Calculated properties

Crystal, Symmetry, System, Functional, Remark, Result
W2Pd2AgAu, Imma, -, MACE-MPA-0 (machine-learned potential), -, frequency of the lowest Γ-point optical mode (negative values denote imaginary frequencies) -33.16 1/cm
Zr2CoPtCu2In2, P-4m2, -, MACE-MPA-0 (machine-learned potential), -, frequency of the lowest Γ-point optical mode (negative values denote imaginary frequencies) 20.84 1/cm
RbNaTa2O6, Amm2, on the lattice of KNaTa2O6, GGA-PBEsol, -, frequency of the lowest Γ-point optical mode (negative values denote imaginary frequencies) 46.93 1/cm; ε_∞ (isotropic average) 5.523; static refractive index n(0) averaged over directions 2.350
Mn3Co4Pd, P-4m2, -, PET-OMat-S (machine-learned potential), -, frequency of the lowest Γ-point optical mode (negative values denote imaginary frequencies) 114.4 1/cm
SbAsTe3, C2/m, -, BEEF-vdW, -, frequency of the lowest Γ-point optical mode (negative values denote imaginary frequencies) -58.07 1/cm
BaAl4, I4/mmm, -0.75% biaxial strain in the (001) plane, PET-OMAD-S (machine-learned potential), -, frequency of the lowest Γ-point optical mode (negative values denote imaginary frequencies) 75.01 1/cm
Ag2In2Te3S, C2, -, PET-OMAD-S (machine-learned potential), -, frequency of the lowest Γ-point optical mode (negative values denote imaginary frequencies) 28.92 1/cm
sellaite (magnesium difluoride), -, -3% biaxial strain in the (001) plane, optB88-vdW, doubtful: the differences between the cells may be largely numerical noise or rounding, frequency of the lowest Γ-point optical mode (negative values denote imaginary frequencies) -74.42 1/cm
CaBi2HfO6, R3, -, MACE-MPA-0 (machine-learned potential), -, frequency of the lowest Γ-point optical mode (negative values denote imaginary frequencies) 67.92 1/cm
PtPdSi, F-43m, -, PET-OMAD-S (machine-learned potential), -, frequency of the lowest Γ-point optical mode (negative values denote imaginary frequencies) 183.5 1/cm
La2Sn2O5Se2, I4/mmm, -, MACE-MPA-0+D3(BJ) (machine-learned potential), -, frequency of the lowest Γ-point optical mode (negative values denote imaginary frequencies) 38.14 1/cm
TlInS, C2/m, -, PET-MAD-S 1.6 (machine-learned potential), -, frequency of the lowest Γ-point optical mode (negative values denote imaginary frequencies) 29.94 1/cm
NiAuSn8, C222, -, GGA-PBEsol, -, frequency of the lowest Γ-point optical mode (negative values denote imaginary frequencies) 41.70 1/cm
Nb10Pb7, P-31m, -, HSE06 hybrid DFT, -, frequency of the lowest Γ-point optical mode (negative values denote imaginary frequencies) 45.16 1/cm
Zn4InAlO7, P6_3/mmc, -, MACE-MPA-0 (machine-learned potential), -, frequency of the lowest Γ-point optical mode (negative values denote imaginary frequencies) 26.21 1/cm
ZrPt6Al, P4/mmm, -, MACE-MPA-0 (machine-learned potential), -, frequency of the lowest Γ-point optical mode (negative values denote imaginary frequencies) 79.47 1/cm
Y2Pt5Si2, P4/mmm, -, GGA-PBEsol, -, frequency of the lowest Γ-point optical mode (negative values denote imaginary frequencies) 71.65 1/cm
CdSnBe2Te4, C2, -, PET-MAD-S 1.6 (machine-learned potential), -, frequency of the lowest Γ-point optical mode (negative values denote imaginary frequencies) 32.95 1/cm
MgHgZn2Te4, R3m, -, MACE-MPA-0+D3(BJ) (machine-learned potential), -, frequency of the lowest Γ-point optical mode (negative values denote imaginary frequencies) 19.44 1/cm
Ba2LaSbO6, R-3, -1% biaxial strain in the (0001) plane, GGA-PBEsol, -, frequency of the lowest Γ-point optical mode (negative values denote imaginary frequencies) -32.20 1/cm; ε_∞ (isotropic average) 4.370; static refractive index n(0) averaged over directions 2.090; birefringence (n_e − n_o) -0.022
Co3Mn, P-6m2, -, SevenNet-0 (machine-learned potential), -, frequency of the lowest Γ-point optical mode (negative values denote imaginary frequencies) 112.8 1/cm
Hg3Zn3S2Se4, P3m1, -, GGA-PBEsol, -, frequency of the lowest Γ-point optical mode (negative values denote imaginary frequencies) 16.67 1/cm
S2As2O9, P21/c, at 2 GPa, rVV10, -, frequency of the lowest Γ-point optical mode (negative values denote imaginary frequencies) 32.10 1/cm
MnFeCo3Pt3, P4mm, -, MACE-MPA-0 (machine-learned potential), -, frequency of the lowest Γ-point optical mode (negative values denote imaginary frequencies) 88.72 1/cm